Calculated properties

We ran GGA-PBE on Y2ScAlO6 (P-6m2) and found that its computed smallest valence-to-conduction band gap at the same k-point is 3.132 eV.

When Ba3B2As4 (P212121) is calculated with GGA-PBEsol, the computed smallest valence-to-conduction band gap at the same k-point is 1.396 eV.

When a sheet of SnGeSe2 (+2% uniaxial strain along a shortest lattice vector) is calculated with r²SCAN (remark: doubtful: it relaxed to a cell whose proportions differ from the given one's by over 8%), the computed smallest valence-to-conduction band gap at the same k-point is 1.683 eV.

When SnSi7C8 (P3m1) (+6.75% shear strain between [11-20] and [0001]) is calculated with GGA-PBE, the computed smallest valence-to-conduction band gap at the same k-point is 2.264 eV.

We ran PBE0@PBE on Cd5S4Se (Cm) (+1% isotropic strain within the (010) plane) and found that its computed smallest valence-to-conduction band gap at the same k-point is 2.356 eV.

We ran HSE06 on Rb2MgC2O6 (R-3m) and found that its computed smallest valence-to-conduction band gap at the same k-point is 6.234 eV.

When Pb2TeSeO6 (Pm) is calculated with PBE0@PBE, the computed smallest valence-to-conduction band gap at the same k-point is 4.311 eV.

We ran GW (G0W0 from PBE) on zinc-blende ZnSe (F-43m) (+3% biaxial strain in the (111) plane) and found that its computed smallest valence-to-conduction band gap at the same k-point is 1.719 eV. As measured, unstrained ZnSe (zincblende, F-43m) has a band gap of 2.7 eV (298 K).